Computed values

rev-vdW-DF2 on r2SCAN+rVV10 geometries gives the reaction Si-O + NH3 → Si-NH2 + H-O of one molecule with one Si-O bond in TiSi2O6 (amorphous) (one site selected for a low-lying product, d(Si–O) = 1.61 Å, ∠Si–O–Ti = 159°, attacked Si with 4 O neighbors, leaving O with 1 Si and 1 Ti) (remark: the same calculation in r2SCAN+rVV10 missed its lab check on reaction energies; a learned potential made the glass; other bonds change too; the search is unsure in glasses with a metal; includes a lasting rearrangement of the glass) a ΔEr with respect to the isolated gas molecule and the empty glass host (exothermic if < 0) of -0.55 eV.